Computed values

fluorinated wurtzite ZnO(10-10), with 11.9 F per nm², surface Zn atom (bonded to 3 O, and to Cl of the adsorbate; 2.6 Å below the adsorbate-free surface's top heavy atom) beside reacted MoO2Cl2 (split into ClMoO2 (on F, O and Zn) and Cl (on Zn)), coverage 0.75 per nm² by PBEsol ΔSCF on r2SCAN+rVV10 geometries (remark: its lab check passed, but had no case like this; the surface is metastable, as it has a lower form; other products may be lower) → Zn 2p3/2 CLS relative to the substrate component 0.20 eV
bare amorphous InGaZnO4, surface Zn atom (bonded to 3 O, and to N of the adsorbate; 1.7 Å below the adsorbate-free surface's top heavy atom) beside intact adsorbed N2O, coverage 0.86 per nm² by PBEsol ΔSCF on r2SCAN+rVV10 geometries (remark: its lab check passed, but had no case like this; one small patch, and a learned potential made the glass) → Zn 2p3/2 CLS relative to the substrate component 0.69 eV
bare Ir(111), Zn atom (in C2H5Zn; bonded to C, and to 3 Ir of the surface) of reacted ZnEt2 (split into C2H5Zn (on Ir) and C2H5 (on Ir)), coverage 0.98 per nm² by r2SCAN ΔSCF on r2SCAN+rVV10 geometries (remark: not checked against measurements; other products may be lower) → core-level Zn 2p3/2 binding-energy shift (relative to Zn bonded to 2 C in gaseous ZnEt2, after adding the adsorbate-free surface's work function) -2.13 eV, initial-state part of the Zn 2p3/2 shift (relative to Zn bonded to 2 C in gaseous ZnEt2, after adding the adsorbate-free surface's work function) 0.89 eV, final-state (screening) part of the Zn 2p3/2 shift (relative to Zn bonded to 2 C in gaseous ZnEt2, after adding the adsorbate-free surface's work function) -3.02 eV
bare NiSi(010), in the setting Pnma, whose b is the shortest axis, Zn atom (in CH3Zn; bonded to C, and to 2 Si and 2 Ni of the surface) of reacted ZnMe2 (split into CH3Zn (on Ni and Si) and CH3 (on Si)), coverage 0.89 per nm² by RPBE ΔSCF on r2SCAN+rVV10 geometries (remark: not checked against measurements; the thin slab distorts; the surface is metastable, as it has a lower form; other products may be lower) → core-level Zn 2p3/2 binding-energy shift (relative to Zn bonded to 2 C in gaseous ZnMe2, after adding the adsorbate-free surface's work function) -2.76 eV